TiO2-terminated (001) surface of tetragonal SrTiO3, bare before adsorbing 14.9 HCl per nm², reaction HCl(g) → HCl(surface, split or whole), 1.21 nm² surface cell by rev-vdW-DF2//r2SCAN+rVV10 (remark: not checked against measurements; a rebuilt layer, which a real surface needn't reach) -> mean differential reaction energy over the range from zero to this coverage -0.92 eV, interval-averaged reaction energy (coverage from 9.9/nm² to the current coverage) -0.51 eV
GaN(10-10), with one OH on each top Ga and one H on each top N, after adsorbing 6.1 HF per nm², reaction HF(g) → HF(surface, split or whole), 0.99 nm² cell by HSE06//r2SCAN+rVV10 (remark: not checked against measurements; a rebuilt layer, which a real surface needn't reach) -> mean differential reaction energy over the range from zero to this coverage -0.93 eV, interval-averaged reaction energy (coverage from 4.1/nm² to the current coverage) -0.78 eV
Cl-adsorbed InP(110) (θ = 12.2 Cl/nm², initially adsorbate-free surface), reaction 1/2 Cl2(g) → Cl(surface), 1.47 nm² surface cell by rev-vdW-DF2//r2SCAN+rVV10 (remark: r2SCAN+rVV10 missed its lab check on metals; a rebuilt layer, which a real surface needn't reach) -> interval-averaged reaction energy (coverage from 10.9/nm² to the current coverage) -1.36 eV
rearranged form of bare C54-TiSi2(001), after adsorbing 15.3 Br per nm², reaction HBr(g) → Br(surface) + 1/2 H2(g), 1.57 nm² surface cell by r2SCAN+rVV10 (remark: not checked against measurements; a lower structure may exist; a rebuilt layer, which a real surface needn't reach; r2SCAN+rVV10's magnetism here may be an artefact) -> mean differential reaction energy over the range from zero to this coverage -1.10 eV